Computed values

| Formula | System | Method | Result |
|---|---|---|---|
| one K atom on a free-standing octahedral (1T) ZrS2 monolayer missing one S atom from its upper face | most stable binding configuration | r²SCAN+rVV10 | height above the sheet's mid-plane 3.78 Å; Bader charge of K 0.90 e; shortest K-S distance 3.10 Å; shortest K-Zr distance 3.85 Å |
| one Cr atom on a free-standing octahedral (1T) SnS2 monolayer missing one S atom from its upper face | activated state for permeation through the membrane | r²SCAN+rVV10 | height above the sheet's mid-plane 0.63 Å; Bader charge of Cr 1.03 e; Hirshfeld moment of Cr 2.42 μB; net spin moment 2 μB; shortest Cr-S distance 2.24 Å; shortest Cr-Sn distance 2.55 Å |